DFT results

zinc-blende boron monophosphide, ε_[111] = -2%, uniaxial by GGA-PBEsol -> unit-cell parameter a 4.494 Å, crystal density 3.059 g cm⁻³, mean NN distance 1.929 Å, minimum first-shell coordination distance d_min of B 1.929 Å, distance from boron to the furthest atom in its first coordination sphere 1.952 Å, mean lateral strain ε_lat 0.202 % [measured: unstrained BP (cubic, F-43m): density = 2.97 g/cm³; unstrained BP (zincblende, F-43m): a = 4.538 Å (298 K)]
Ca3NSb [Pm-3m], +0.8% uniaxial strain along [001] by TASK -> hole effective mass (harmonic mean over directions) 0.271 mₑ